Ag3PS2Te2 (space group C2) by HISS → theoretical smallest direct gap 2.045 eV, hole mass (harmonic mean over directions) 0.751 m_e
Al2In2PAsSb2 (space group Cm), -1.5% uniaxial deformation along [100] by BEEF-vdW → energy relative to the unstrained cell 1.757 meV/atom, uniaxial stress, positive in tension -1.279 GPa
Sr2IrBiO6 (space group P-1), cell parameters taken from Ba2IrBiO6 by PBEsol → lowest optical phonon at the zone centre (negative if imaginary) 52.66 cm⁻¹
tin monoxide (space group Pmn21), biaxially strained by +2% in the (001) plane, cell otherwise fixed by r²SCAN+rVV10 → lowest optical phonon at the zone centre (negative if imaginary) 103.2 cm⁻¹